{"formula": "CsTaWO₆", "sg": "Imma, no. 74", "xc": "DFT-PBE", "ΔH_f [eV per atom]": -2.51}